compound  space group  system  theory  remark  defect formation energy [eV]
Zr2TiAl3  #194  neutral missing Ti atom (v_Ti), 36-atom supercell, referenced to the pure elements  MACE-MPA-0 (machine-learned potential)  -  1.41
MgPb4Se5  #12  neutral antisite Se on the Pb sublattice (Se_Pb) (site 1 of 2), 30-atom supercell, referenced to the pure elements  r2SCAN  -  2.49
K2SrZn2S4  C2/m  neutral K vacancy, 27-atom cell, from the pure elements  r2SCAN  -  3.56
In3GaAs4  #156  neutral antisite In on the As sublattice (In_As) (site 1 of 4), 32-atom supercell, referenced to the pure elements  r2SCAN  doubtful  2.02
Ti3Ni3Ge2Si  P-62m  neutral Si-on-Ni antisite, 27-atom cell, from the pure elements  HSE06  doubtful: it includes the strain energy of another functional's geometry  1.01
Cd8S5Te3  Cm  neutral S vacancy (site 4 of 5), 32-atom cell, from the pure elements  r2SCAN  -  2.99
La2BiFeO6  #146  neutral antisite Bi on the La sublattice (Bi_La) (site 2 of 2), 30-atom supercell, referenced to the pure elements  HSE06  -  6.06
Ti4C2AsSe  #187  neutral missing C atom (v_C), 32-atom supercell, referenced to the pure elements  r2SCAN  -  2.92
CrRuFeGe  #160  neutral missing Ge atom (v_Ge), 32-atom supercell, referenced to the pure elements  PBEsol  -  2.94
Ti2IrRh9  P4/mmm  neutral Ti vacancy, 48-atom cell, from the pure elements  MACE-MPA-0 (machine-learned potential)  -  4.19
Ag2TeS2Se  #9  neutral missing Ag atom (v_Ag) (next to 3 S and 1 Se), 48-atom supercell, referenced to the pure elements  r²SCAN+SOC  doubtful: it includes the strain energy of another functional's geometry  1.06
Pt9InSn2  P4/mmm  neutral Sn vacancy, 24-atom cell, from the pure elements  HSE06  doubtful: it includes the strain energy of another functional's geometry  3.61
Ca2La4As3N2  #139  neutral antisite As on the N sublattice (As_N), 33-atom supercell, referenced to the pure elements  HSE06  doubtful: it includes the strain energy of another functional's geometry  2.43
Sn2Ge3Si7  #6  neutral missing Si atom (v_Si) (site 1 of 7), 24-atom supercell, referenced to the pure elements  LDA  doubtful: it includes the strain energy of another functional's geometry  2.09
MgZn2Se2Te  #156  neutral missing Te atom (v_Te) (next to 3 Mg and 1 Zn), 48-atom supercell, referenced to the pure elements  PET-OMat-S (machine-learned potential)  -  2.56
In8N5P3  #6  neutral missing In atom (v_In) (site 2 of 8), 32-atom supercell, referenced to the pure elements  HSE06  doubtful: it includes the strain energy of another functional's geometry  3.27
HfTiSi2O8  C222  neutral Hf vacancy, 48-atom cell, from the pure elements  MS0  doubtful: it includes the strain energy of another functional's geometry  15.14
Hf2Pd9Bi  P4/mmm  neutral Pd vacancy (site 4 of 4), 24-atom cell, from the pure elements  r²SCAN+SOC  doubtful: it includes the strain energy of another functional's geometry  1.46
CaCuF6  #148  neutral H interstitial (H_i), 32-atom supercell, referenced to the pure elements  r²SCAN+D3(BJ)  doubtful: it includes the strain energy of another functional's geometry  -2.94
PbCd3Se3Te  Pmm2  neutral Pb-on-Cd antisite (next to 2 Se and 2 Te), 32-atom cell, from the pure elements  OFR2  doubtful: it includes the strain energy of another functional's geometry  0.75
Y3VO7  C2221  neutral O vacancy (site 1 of 5), 44-atom cell, from the pure elements  r²SCAN+rVV10  -  5.56
Pt3Te8  R-3  neutral Pt vacancy, 33-atom cell, Te-rich  r2SCAN  -  0.24
CsCl-type LaTl  -  neutral B interstitial (B_i), La-rich case, periodic cell with 32 atoms  PET-MAD-S 1.6 (machine-learned potential)  -  1.25
RuPt2CuAl2  #115  neutral antisite Cu on the Pt sublattice (Cu_Pt), 24-atom supercell, referenced to the pure elements  r2SCAN  -  1.54